DFT (PBEsol) gives Ti6Al2C in Fm-3m a density of 4.317 g/cc, an avg. NN distance r_NN of 2.262 Å, a unit cell dimension a of 8.161 Å and an average distance from Al to its 12 nearest neighbors of 2.886 Å.
vdW-DF2 gives a neutral Se monovacancy (V_Se) (site 1 of 3) in TaW3S2Se6 in Pmm2 (24-atom cell) a DOS near E_F (about ±0.4 eV) of 0.396 states/eV per atom.
PBEsol+U predicts that RbZnP in P63/mmc has a theoretical E_gap of 0.71 eV.
TM gives a sheet of SnZnTe2 in P63mc (1 layer) (remark: doubtful) an E_vac − E_CBM of 4.68 eV.
EV93 predicts that a S substitutional on O (S_O) in rutile vanadium(IV) oxide (1 in 16) has a DOS near E_F (about ±0.4 eV) of 0.359 states/eV per atom, a spin polarization P close to the Fermi level of 94.60 %, a total magnetization of the cell of 7.995 μ_B and a maximum site-projected spin moment of 1.378 μ_B.
r2SCAN+rVV10 gives Nb2Ir2GaSb in I-42d a directionally averaged hole effective mass (harmonic mean) of 0.415 mₑ.
vdW-DF2 gives a neutral S monovacancy (V_S) (site 6 of 7) in Nb2Sn2S7Se in P3m1 (36-atom cell, from the pure elements) (remark: doubtful: it includes the strain energy of another functional's geometry) a formation energy of 2.48 eV.
DFT (r2SCAN) gives CaCu6O8 in Fm-3m a unit cell dimension a of 9.149 Å.
DFT (r2SCAN) gives CdZnIn4O8 in R3m a theoretical widest DOS gap near the Fermi level E_F of 0.975 eV and a theoretical electronic gap between occupied and empty levels of 0.975 eV.
DFT (PBEsol) gives the (11-20) ordered Sc0.5In0.5N surface in P3m1 (5.3 Å film) an E_vac − E_CBM of 3.67 eV.
DFT (r2SCAN) predicts that SrCaMg4Pt2 in Pm has a DOS near E_F (about ±0.4 eV) of 0.500 states/eV per atom.
r2SCAN+rVV10 gives In5AlP4Sb2 in Pm (remark: doubtful: it includes the strain energy of another functional's geometry) an enthalpy of formation of -0.28 eV/atom.
HISS predicts that the (010) Mg3Se2Te surface in Cc (6.5 Å film) has an IP of 6.63 eV.
HISS predicts that the (100) YRh2Ga2 surface in P4/nmm (6.3 Å film) has a theoretical E_gap of 0.00 eV.
optPBE-vdW predicts that a neutral In monovacancy (V_In) (site 1 of 2) in CaIn2SnO6 in R3 (30-atom cell) has a total magnetization of the cell of 3 μ_B.
DFT (PBEsol) gives Ti4Mo3 in C2/m an enthalpy of formation of -0.12 eV/atom.
PET-OMat-S (machine-learned potential) predicts that the (100) LaAuN surface in P4/nmm (3.6 Å film) has a surface energy of 0.84 J/m2.
DFT (PBEsol) gives the (110) FeCo3Ga2 surface in P4/mmm (4.0 Å film) an avg. NN distance r_NN of 2.383 Å, a height difference between the highest and lowest nuclei in the film of 2.564 Å and a minimum distance between any two atoms of 2.309 Å.
r2SCAN+SOC predicts that an As substitutional on Sb (As_Sb) (site 2 of 3) in Y6Sb5Se in C2/m (1 in 15) (remark: doubtful: it includes the strain energy of another functional's geometry) has an energy of substitution of -0.74 eV.
DFT-LDA gives Pd5SnP in P4/mmm a DOS near E_F (about ±0.4 eV) of 0.415 states/eV per atom.
DFT (r2SCAN) gives a neutral Pd-on-Bi antisite (site 3 of 3) in Sr2Pd3AgBi4 in P-4m2 (30-atom cell) a mean radial displacement of the defect's first coordination shell (positive outward) of -0.177 Å and a maximum host-atom displacement of 0.377 Å.
DFT (r2SCAN) predicts that the (010) surface of CsPdBr3 in C2/m (16.1 Å film) has an E_vac − E_CBM of 4.83 eV.
hybrid DFT (HSE06) gives a (100) film of Y2HfGa2 (about 14 Å thick (on the ordered crystal's own axes), with Pb for the outermost Ga) a theoretical E_gap of 0.00 eV.
mBEEF predicts that the (110) TiTe4 surface in P4/mcc (9.1 Å film) (remark: doubtful: it includes the strain energy of another functional's geometry) has a surface energy of 0.08 J/m2.